Calculated properties

Within r2SCAN, RbBS3 in P21/c is found to have a compression modulus of 19 GPa.
Pb3O2(TeO3) in Cmc21 was studied in PBE, where its theoretical density equals 6.60 g/cm³, its ΔE vs. competing phases equals 40 meV per atom and its cohesive energy (E_coh) equals 4.05 eV atom⁻¹. In experiments on Pb3O2(TeO3) (cubic), the density is 6.65 g/cm³ (powder, calculated from X-ray cell).
Within PBE, NaAg2 in Fd-3m is found to have a formation enthalpy of -0.10 eV atom⁻¹.
FeV2Se4 in I41md (transition: Curie) was studied in PBE linear response, where its Weiss temperature from linear-response exchange parameters equals -379 K and its magnon bandwidth from linear-response theory equals 147 meV.
V6GeSe in Pm-3 was studied in PBE, where its theoretical density equals 7.13 g/cm³, its ΔE vs. competing phases equals 12 meV per atom, its cohesive energy (E_coh) equals 5.17 eV atom⁻¹ and its density of states at the Fermi energy equals 0.48 per eV per atom.
Within r²SCAN+D4, PtP4F12 in I-43m is found to have a lattice energy of 86.2 kJ mol⁻¹.
Within PBE, thorium monotelluride in Fm-3m is found to have a theoretical density of 9.48 g/cm³, a cohesive energy (E_coh) of 5.36 eV atom⁻¹ and a density of states at the Fermi energy of 0.88 per eV per atom. Experimentally, ThTe (CsCl type, Pm-3m) has a density of 10.61 g/cm³ (X-ray density).
Within r2SCAN, NaZn4Sb3 in P-6m2 is found to have a G of 13 GPa and an elastic modulus of 34 GPa.
Gd2NHCl2 in P-4m2 was studied in PBE, where its magnetization M equals 0.00 μ_B/atom.
NiBeB in Cmcm was studied in PBE, where its magnetization M equals 0.00 μ_B/atom.
Mn3NiN in P4/mmm (pair: Mn Ni) was studied in a learned potential, in random cells that it relaxed and DFT didn't, where its E_ord (MLIP) equals 107 meV per atom.
Within PBE, Pu2C3-type lanthanum sesquicarbide is found to have a theoretical density of 6.07 g/cm³, a ΔE vs. competing phases of -1 meV per atom, a cohesive energy (E_coh) of 6.58 eV atom⁻¹ and a density of states at the Fermi energy of 0.54 per eV per atom. Experiment gives La2C3 (I-43d) a density of 6.079 g/cm³ (X-ray density).
Gd2YbMg2 in I4/mmm was studied in PBE, where its volume per atom equals 29.5 Å^3/atom.
Within HSE06, K2As in R-3m is found to have a formation enthalpy of -0.39 eV atom⁻¹.
rubidium tetrabromopalladate in P4/mmm was studied in PBE, where its volume per atom equals 39.7 Å^3/atom.
NaCuOF in Pmmm was studied in r2SCAN, where its theoretical density equals 4.36 g/cm³, its ΔE vs. competing phases equals 323 meV per atom, its cohesive energy (E_coh) equals 3.71 eV atom⁻¹ and its density of states at the Fermi energy equals 0.26 per eV per atom.